First-principles data

NiIr3B3 [R-3, no. 148] | r²SCAN+rVV10 | mass density: 14.58 g cm⁻³ | signed distance to the hull of all other phases (positive above): 56 meV per atom | cohesive energy per atom: 6.86 eV/atom | N(E_F): 0.37 per eV per atom
C40 vanadium disilicide [P6422, no. 181] | r²SCAN+rVV10 | formation energy per atom: -0.5 eV/atom; vs experiment: formation enthalpy = -125.6 kJ/mol (hexagonal)
ScIr2Ga7 [I4/mmm, no. 139] | r²SCAN | atomic volume: 17 A^3/atom
Ti5Si3C [P63/mcm, no. 193], (21-32) surface | r²SCAN | work function φ: 3.7 eV
CoSi4 [I4/mmm, no. 139], (1 0 0) surface, nonmagnetic calculation | r²SCAN | E_surf: 1.3 J/m²
AgCdInS3 [Cc, no. 9], (0 1 0) surface | r²SCAN+rVV10 | semilocal ionisation potential IP = E_vac − E_V: 5.99 eV | semi-local DFT electron affinity (EA): 4.91 eV
Hg24Zn7TcSe32 [I-42m, no. 121] | r²SCAN+rVV10 | maximum on-site magnetic moment: 3.09 μB | spontaneous magnetization: 0.00 T | magnitude of the spin polarisation P at the Fermi energy: 0.00 % | E(lowest non-FM order) − E(FM): -11 meV per magnetic atom
YCuAsO [P4/nmm, no. 129] | HSE06 | net magnetization: 0.0 μB per atom
Bi15AlZr16O56 [R-3m, no. 166] | r²SCAN | net magnetization: 0.0 μB per atom
Ca2Pt6Ge [C2/m], interstitial He | r²SCAN | M_tot(host cell + one He atom) − M_tot(host cell): 0.00 μB
β-vanadyl sulfate | r²SCAN+U | formation energy per atom: -1.9 eV/atom; vs experiment: VO(SO4) (phase not stated): formation enthalpy = -1309 kJ/mol (298 K)
Hg8Cd3RuTe12 [P1, no. 1] | r²SCAN+rVV10 | formation energy per atom: -0.2 eV/atom
ScZr2N2 [R-3m] | r²SCAN | bulk modulus K: 170 GPa
La3Tl [Pm-3m, no. 221] | r²SCAN | shear modulus: 22 GPa | Young modulus: 55 GPa
Ni5AsSe2 [I4/mmm, no. 139] | r²SCAN+rVV10 | formation energy per atom: -0.3 eV/atom
monazite-type lanthanum arsenate [P21/c, no. 14] | r²SCAN+rVV10 | energy separation to the next conduction band at the CBM: 0.53 eV | minimum splitting between the top two valence bands near the VBM: 0.08 eV | minimum eigenvalue of the hole effective-mass tensor: 1.79 m₀ | m_h* along the heaviest direction: 7.21 m₀ | magnitude of the exchange splitting of the valence band edge: 0.00 eV | energy separation to the next band at the valence band maximum: 0.35 eV
LaCuTeSe [P21/c, no. 14] | HSE06 | calculated direct gap E_g^dir: 1.02 eV | bandgap calculated with spin–orbit coupling (SOC): 0.80 eV
AgPbSbTe3 [P3m1, no. 156] | r²SCANh | formation energy per atom: -0.2 eV/atom
Cu2GeTeS2 [Imm2] | r²SCAN | ε_elec from r2SCAN: 11.15
Mg2TeSe [R3m], N on Te's site | r²SCAN+rVV10, against HSE06's band edges | acceptor ionisation energy (E_A − E_V): 0.53 eV | deepest defect level measured from the nearest band edge: 0.53 eV | photon energy ħω_max at the maximum of the defect emission band: 1.69 eV | classical carrier capture barrier ΔE_b: 1.74 eV
Sc3Ni4Si4 [Immm, no. 71] | r²SCAN | atomic volume: 14 A^3/atom
Zr2SiN [P63/mmc, no. 194] | r²SCAN | bulk modulus K: 171 GPa
BaGeSi [P213, no. 198] | r²SCAN | mass density: 4.94 g cm⁻³ | signed distance to the hull of all other phases (positive above): 46 meV per atom | cohesive energy per atom: 4.03 eV/atom
Cu2AuInBi2 [Cmcm], (311) surface | RPBE (remark: relaxed again to a volume 9% larger than its try's) | energy of hydrogen adsorption with the revised Perdew–Burke–Ernzerhof (RPBE) functional: 0.33 eV | energy of sulfur adsorption with the revised Perdew–Burke–Ernzerhof (RPBE) functional: -0.40 eV | ΔE_H* − ΔE_S* (RPBE): 0.73 eV